Q: What does r2SCAN+rVV10 give for a two-dimensional crystal of Sn2InSbTe5 in #36 (1 layer)?
A: The mh* (harmonic average over directions) is 0.575 m0.

Q: What does HSEsol give for La2CdZnAs2O2 in #115?
A: The calculated width of the largest electronic gap close to EF is 1.605 eV and the calculated highest occupied to lowest unoccupied eigenvalue gap is 1.605 eV.

Task: estimate the DFT-HSE06 result for the (110) surface of Rh3NiGa2 in P4/mmm (6.3 Å film).
Answer: density of states N(E) averaged over approximately EF ± 0.2 eV 0.220 states/eV per atom, electron spin polarization in an energy window around EF 0.47 % and maximum local spin moment 1.407 μB

Q: What does DFT-PBEsol give for the (010) surface of Ca2O2Cl3 in #12 (4.0 Å film)?
A: The surface energy γ is 0.24 J/m2.

Q: What does DFT-r2SCAN give for HfZr5C5 in P-1?
A: The lattice parameter a is 4.697 angstrom, the unit-cell parameter b is 5.749 angstrom and the cell length c is 6.662 angstrom.

Q: What does DFT-r2SCAN give for Ba3Hf3AsP5 in Cm?
A: The bulk modulus K is 75 GPa.

Q: What does TM give for Sr3SiCl2 in #71 (remark: doubtful: the gap is so narrow that the bands may be crossed or inverted)?
A: The calculated smallest direct gap is 0.162 eV.

Q: What does BEEF-vdW give for an Au-for-Ag substitution in AgCuFe2O4 in #187 (1 in 4) (remark: doubtful: the moment doesn't fit the electron count, so bands are partly filled on this k-mesh)?
A: The total spin magnetic moment of the cell is 38.47 μB and the maximum local spin moment is 3.933 μB.

Q: What does r2SCAN+D3(BJ) give for a neutral O interstitial defect in CsRbPdSe2 in #44 (35-atom cell, from the pure elements)?
A: The formation energy E_f is -1.12 eV.

Q: What does DFT-PBEsol give for a neutral H interstitial defect in ScNiNO in #47 (32-atom cell, from the pure elements)?
A: The formation energy E_f is 0.63 eV.

Task: estimate the DFT-HSE06 result for a Bi-for-Si substitution in CaZrSi2O7 in #5 (1 in 6).
Answer: energy of substitution 8.16 eV

Q: What does DFT-PBEsol give for a neutral Ni interstitial in ZrNiSi in Pnma (24-atom cell, from the pure elements)?
A: The formation energy E_f is 2.30 eV.

Q: What does HISS give for a Ni-for-Co substitution (site 2 of 2) in Fe3Co4 in #166 (1 in 16)?
A: The density of states N(E) averaged over approximately EF ± 0.4 eV is 0.168 states/eV per atom, the electron spin polarization in an energy window around EF is 7.99 %, the total spin magnetic moment of the cell is 65.44 μB and the maximum local spin moment is 3.369 μB.

Task: estimate the GFN1-xTB (tight binding) result for B3AlNAsP2 in Pm.
Answer: mh* (harmonic average over directions) 0.252 m0, VRH shear modulus G 91.00 GPa, E_VRH 223.9 GPa, maximum phonon frequency at Γ (simulation cell) 765.2 cm^-1, mixing enthalpy with respect to Amm2 B3AlNP3 and Amm2 B3AlNAs3 11.04 meV/atom and Poisson's ratio νH in the Hill approximation 0.230

Q: What does AM05 give for Ag2V3S6Te in #189?
A: The density of states N(E) averaged over approximately EF ± 0.4 eV is 0.451 states/eV per atom.

Task: estimate the PBEsol+DMFT result for a Ni-for-Si substitution in stannite-type Cu2ZnSiTe4 (1 in 4).
Answer: maximum long-time d-shell magnetic moment in the paramagnetic phase 0.256 μB and largest unscreened (instantaneous) d-shell local moment 0.981 μB

Q: What does DFT-r2SCAN give for Sr2SbNO3 in #63 (remark: doubtful)?
A: The mh* (harmonic average over directions) is 0.793 m0.

Task: estimate the DFT-HSE06 result for a neutral missing Ta atom (8-fold site) in Ta8Ir in #139 (27-atom cell, Ta-rich) (remark: doubtful: it includes the strain energy of another functional's geometry).
Answer: formation energy E_f 3.09 eV

Task: estimate the DD-RSH-CAM result for an In-for-Ga substitution in Sc3GaO6 in #36 (1 in 4).
Answer: calculated width of the largest electronic gap close to EF 6.436 eV and calculated highest occupied to lowest unoccupied eigenvalue gap 6.436 eV

Q: What does DFT (LDA) give for wurtzite AlP in P63mc (remark: doubtful: it includes the strain energy of another functional's geometry)?
A: The heat of formation is -0.61 eV per atom.
In the lab, AlP (F-43m) shows a formation enthalpy of -166.5 kJ/mol (single crystal, 298 K).

Q: What does DFT (LDA) give for the (11-20) surface of KTiS2 in #160 (7.1 Å film)?
A: The VBM depth below vacuum is 2.37 eV.

Task: estimate the DFT-r2SCAN result for the (11-20) surface of MnHgTe2 in #166 (3.8 Å film).
Answer: VBM depth below vacuum 5.18 eV

Q: What does DFT-HSE06 give for a Ru-for-Pt substitution (11-fold site) in Pt2Ge in #157 (1 in 18) (remark: doubtful: it includes the strain energy of another functional's geometry)?
A: The energy of substitution is 1.32 eV.

Task: estimate the DFT-HSE06 result for the (110) surface of TaMn2Si in Fm-3m (8.2 Å film).
Answer: calculated electronic band gap 0.00 eV